First-principles data

gas-phase dissociation TiCl(NMe2)2⁺ → TiCl(NMe2)⁺ + NMe2 by ωB97M-V//ωB97X-D3(BJ) (remark: not checked against measurements) => dissociation energy at 0 K 3.49 eV
6-atom Ru nucleus on a substrate-free MoS2 monolayer with one S vacancy for every 16 top S sites, lowest form found, unreacted with the surface by HSE06+D3(BJ)//r²SCAN+rVV10 (remark: the same calculation in r2SCAN+rVV10 missed its lab check) => binding energy per atom against free atoms (positive if bound) 4.08 eV